SevenNet-0+D3(BJ) (machine-learned potential) gives Y2GeCl2 in R-3m a formation energy per atom of -1.80 eV per atom.
DFT (PBEsol) predicts that Sr4O3 in P-43m (remark: doubtful: two programs disagree under PBEsol) has a formation energy per atom of -2.24 eV per atom.